At the DFT-r2SCAN level, the (20-1) surface of Cu2Ga2Te3Se (space group C2) shows a surface energy per unit area of 0.43 J/m2.
At the DFT-r2SCAN level, NaLa2TaO6 (space group P21/c) shows a mean atomic volume of 13.9 Å³/atom.
At the HSE06+D3 level, TiW7S16 (space group R3m) shows a computed electronic band gap of 0.00 eV.
According to DFT-r2SCAN, RuMgLa2O6 (space group P2_1/c) has an enthalpy of formation of -2.88 eV/atom.
According to r2SCAN+rVV10, Cs3Mg2Cl7 (space group I4/mmm) (remark: without LO-TO splitting) has an ω_max(Γ) of 298 cm-1.
At the r2SCAN+rVV10 level, Co23Zr6 (space group Fm-3m) shows a particle elongation (Gibbs–Wulff construction) of 1, a flatness of the minimum-surface-energy crystal shape of 1, a Wulff-averaged surface energy of 2.763 J/m2, an E_f of a 5 nm nanoparticle of 0.079 eV/atom and a sphericity (Wulff construction) of 0.97.
According to DFT-r2SCAN, Co6Ge2B (space group Amm2) has a density ρ of 8.80 g/cc, an energy above the convex hull of competing phases of 84 meV atom⁻¹, a cohesion energy of 4.73 eV/atom and a D(EF) of 0.58 per eV per atom.
According to HSE06 with spin-orbit coupling where it matters, averaged at 300 K, over all directions, AlCdSbTe (space group R3m) has a direction-averaged hole mass from HSE06 of 0.33 m_e.